Simulation summary

## AlF3/Mo(321)
r2SCAN+rVV10//rev-vdW-DF2 results
remark: the same calculation in rev-vdW-DF2 missed its lab check
chemisorption or physisorption energy (negative if bound): -3.08 eV
formation energy relative to Al(s), HF(g) and H2(g): -6.87 eV

## C2H4 on an unpassivated Ge(100) wafer surface, p(2×2) with buckled dimers, coverage 0.78 per nm², intact
ωB97M-V//r2SCAN+rVV10 results
remark: the same calculation in r2SCAN+rVV10 missed its lab check
E_slab+ads − E_slab − E_ads,free: -1.42 eV

## CH3 on the 0.25 ML hcp-O (2×2) precovered Ru(0001) surface, coverage 0.99 per nm², intact
rev-vdW-DF2 results
remark: not checked against measurements
E_slab+ads − E_slab − E_ads,free: -2.07 eV

## InMe3 adsorbed on TiN(111), with a full layer of NH in the places of the next N, coverage 1.08 per nm², intact
r2SCAN+rVV10 results
remark: not checked against measurements; an idealized termination
E_slab+ads − E_slab − E_ads,free: -0.74 eV